DFT results

[r2SCAN+U] Cs3Zn2CoF9 in R-3m: Co magnetic moment = 2.63 μ_B